{"compound": "tetragonal ordered Rb0.5Li0.5Ir2B2", "space_group": "P4/mmm", "method": "PBE", "formation energy [eV atom⁻¹]": -0.28}
{"compound": "hexagonal LaPdTl intermetallic", "space_group": "P-62m", "method": "r2SCAN", "net magnetization [μB/atom]": 0.00}
{"compound": "hexagonal Pt5Sn intermetallic", "space_group": "P-62m", "method": "r2SCAN", "cell volume per atom [A^3/atom]": 16.0}
{"compound": "monoclinic yttrium cobalt germanide (Y2CoGe2)", "space_group": "C2/m", "system": "(20-1) surface", "method": "PET-MAD (on structures that it relaxed, not DFT)", "dissociative adsorption barrier of gas-phase NH3 (MLIP, on MLIP-relaxed structures) [eV]": 0.00, "energy barrier for NH3(ads) dissociation from a machine learning force field (MLFF), with structures optimised by the same model [eV]": 0.71}